At the LAK on r2SCAN geometries level, a Zn atom (bonded to 4 O; 3.28 Å from the defect) at interstitial H (charge -1; as H on metal; nearest metals Zn at 1.7 Å, In at 1.8 Å, Ga at 2.5 Å, Zn at 3.3 Å and Zn at 3.3 Å) in a-InGaZnO4 model prepared by cooling at 270 K/ps (remark: such values missed their lab check; a learned potential made the glass; usually not the lowest form at this charge) shows a nuclear quadrupole coupling constant C_Q of ⁶⁷Zn of -15.9 MHz.